Calculated properties

CoMn (Pnma, no. 62) | r2SCAN | bulk modulus K 308 GPa
BiOF (bismuthyl fluoride) (R-3m, no. 166), same cell size and shape as HoOF | SevenNet-0 (machine-learned potential) | bulk modulus K 245 GPa
C6H8Cl4Hg2N2 (P-1, no. 2) | r²SCAN+D3(BJ) | bulk modulus K 13 GPa
La2FeIr4Pb3 (P-4m2) | PBEsol | bulk modulus K 128 GPa
ordered SnS0.5Se0.5 (R3m, no. 160) | rVV10 | bulk modulus K 31 GPa
ZrRuFeGe (F-43m, no. 216) | vdW-DF-C09 | bulk modulus K 197 GPa
TiCuGa2 (Cmcm, no. 63) | PBEsol | bulk modulus K 128 GPa
Li3NpSe4 (Fmmm, no. 69) | SevenNet-l3i5 (machine-learned potential) | bulk modulus K 41 GPa